With DFT-HSE06, we obtain for MnRu2As in P4/mmm (spins parallel) a net magnetic moment μ of 0.98 μ_B/atom.
Calculations on NbVSSe3 in P3m1 with r2SCAN+rVV10 yield a net magnetic moment μ of 0.21 μ_B/atom.
With DFT-PBEsol, we obtain for Co$_4$Ni$_3$Pd$_2$Pt in No. 99 (at 5 GPa) a net magnetic moment μ of 0.99 μ_B/atom.
Calculations on AlFeO$_3$ in No. 167 with DFT-PBEsol yield a net magnetic moment μ of 0.20 μ_B/atom. As measured, AlFeO3 (orthorhombic, Pna21) has a saturation moment per atom of 0.08 μB (powder, approximate, spontaneous magnetization per Fe).
Calculations on Ti5Mo4Co in P4/mmm with AM05 yield a net magnetic moment μ of 0.03 μ_B/atom.
With r2SCAN+rVV10, we obtain for Ca2MnO3 in Immm a net magnetic moment μ of 0.00 μ_B/atom.
With DFT-PBEsol, we obtain for B$_2$FePd in No. 74 (spins ferromagnetic) a net magnetic moment μ of 0.19 μ_B/atom.
With r2SCAN+rVV10, we obtain for MnO$_6$Sr$_2$W in No. 14 (+2.4% biaxial strain in the (100) plane) (remark: not the ground state) a net magnetic moment μ of 0.50 μ_B/atom.